When ZrPt2Au intermetallic in I-4m2, tetragonal is calculated with r²SCAN, the mean net atomic charge of Zr from Bader analysis is 1.92 e, the mean net atomic charge of Pt from Bader analysis is -0.72 e and the mean net atomic charge of Au from Bader analysis is -0.49 e. We ran r2SCAN+rVV10 on PdSe6Cl2 in P21/c, monoclinic and found that its electron effective mass at 21° from [101] is 0.45 m_0, its electron effective mass along b is 3.3 m_0 and its electron mass 30° off the a-axis is 14 m_0. We ran r²SCAN on ScZrCoRu intermetallic in F-43m, cubic and found that its 4d orbital population per Ru atom (occupied states) is 7.5 and its normalized first moment of the occupied Ru 4d projected density of states about EF is -2.38 eV. We ran r²SCAN on K4Mo5O15(SeO3)2·2H2O in C2, monoclinic and found that its nearest-neighbour bond length d(H–O) is 0.97 Å, its nearest-neighbour bond length d(Se–O) is 1.67 Å, its nearest-neighbour bond length d(Mo–O) is 1.71 Å and its nearest-neighbour bond length d(K–O) is 2.66 Å. We ran r2SCAN+rVV10 on KAg3Br6 in Cmmm and found that its ΔHf is -0.65 eV/atom. We ran r2SCAN + SOC on the rubidium cerium palladium sulfide Rb2CePd3S6 in Fmmm, orthorhombic and found that its VB spin splitting is 0.00 meV, its VB spin-splitting coefficient α is 0.00 eV Å, its spin-orbit-induced spin splitting in the conduction band is 0.00 meV and its coefficient α of the linear-in-k spin splitting in the conduction band is 0.00 eV Å. We ran r²SCAN on YTaIr2Al intermetallic in I-4m2, tetragonal and found that its V/N is 19.1 A^3/atom. We ran r²SCAN on Ca2Ru7O18 in P-1 and found that its Vzz at the Ca nucleus is -2.70 ×10²¹ V/m², its (Vxx − Vyy)/Vzz at the Ca site is 0.70, its magnitude of CQ(Ca) is 2.66 MHz and its highest ν_NQR(Ca) is 0.541 MHz. When the thulium molybdenum silicide Tm2Mo3Si4 in P21/c, monoclinic is calculated with r²SCAN, the ε1 at 633 nm is 6.9 and the optical dielectric constant (imaginary part, 633 nm) is 19. When La2MgRh3Ge4 in P-4m2 is calculated with r²SCAN, the orbital-resolved DOS at EF for La 5d (eV⁻¹ per La atom) is 0.67, the orbital-resolved DOS at EF for La 4f (eV⁻¹ per La atom) is 0.091, the orbital-resolved DOS at EF for Rh 4d (eV⁻¹ per Rh atom) is 0.67, the orbital-resolved DOS at EF for Ge 4s (eV⁻¹ per Ge atom) is 0.026 and the orbital-resolved DOS at EF for Ge 4p (eV⁻¹ per Ge atom) is 0.49. When C12H5Cl2F4Hg2NO2 in P21, monoclinic is calculated with r2SCAN+rVV10, the ⟨V_Bader⟩(N) is 7.1 Å^3, the ⟨V_Bader⟩(H) is 6.5 Å^3, the ⟨V_Bader⟩(Hg) is 24.1 Å^3, the ⟨V_Bader⟩(C) is 9.7 Å^3, the ⟨V_Bader⟩(O) is 15.4 Å^3 and the ⟨V_Bader⟩(Cl) is 28.6 Å^3. We ran r2SCAN+rVV10 shifted to the HSE06 gap on the rubidium thallium plutonium selenide RbTlPuSe3 in P21/m, monoclinic and found that its n(0) is 2.97, its ion-clamped dielectric constant is 8.84, its index of refraction n for 589 nm light is 2.41, its birefringence in the long-wavelength limit is 0.650, its optical anisotropy Δn (589 nm) is 0.156 and its direct absorption onset at α = 1 μm⁻¹ is 0.92 eV. When K2TeI4Cl2 in C2/m, monoclinic is calculated with r2SCAN+rVV10, the conduction-band effective mass is 0.41 m_0. When Hf6VRh5 in Pmmn is calculated with r²SCAN, the N(EF) including spin-orbit coupling is 0.48 per eV per atom and the cohesive energy including spin-orbit coupling is 6.35 eV/atom. We ran HSE06 on the copper nickel oxide Cu2NiO2 in C2/c, monoclinic and found that its calculated min. direct gap is 1.94 eV. When CeMnGe in P4/nmm is calculated with r²SCAN (remark: metallic, and in good metals electrons carry most of the heat), the ratio of bulk to shear moduli (K/G) is 1.38, the P-wave velocity VP is 4.29 km/s, the shear-wave speed cs is 2.60 km/s, the mean sound velocity vm is 2.88 km/s, the θD is 306 K and the minimum phonon thermal conductivity is 0.68 W/(m K).